Computed values

[r2SCAN+SOC] Y4Hf4Zn7Cd in #12, long dopant–dopant distance: density of states within about 0.4 eV of the Fermi level = 0.630 states/eV per atom
[HSE] AgCuSnTe3 in #11, neutral Te_Ag center, relative to the pure elements, supercell of 24 atoms (remark: doubtful: it includes the strain energy of another functional's geometry): formation energy = 0.2 eV
[r²SCAN] yttrium tetraboride (YB4) in #127, Ta_Y center, 1-in-8 replacement: substitution energy = 4.1 eV
[HSE] MgZn3Se3Te in #38, neutral Mg_Zn center (next to 2 Se and 2 Te), relative to the pure elements, supercell of 32 atoms (remark: doubtful: it includes the strain energy of another functional's geometry): formation energy = -0.8 eV
[r²SCAN] SrMgPdGe2(100) in #119, d_slab = 4.3 Å (remark: doubtful): density of states within about 0.2 eV of the Fermi level = 0.480 states/eV per atom
[BLYP] WMn4Ru in F-43m, Ti substituting for W, 1 in 4 (remark: doubtful: it includes the strain energy of another functional's geometry): substitution energy = -0.6 eV
[HSEsol] TlInF3(100) in #139, d_slab = 8.6 Å: calculated band gap = 3.5 eV
[GGA-PBEsol] Ti5S4(110) in #87, d_slab = 6.6 Å: density of states within about 0.2 eV of the Fermi level = 0.487 states/eV per atom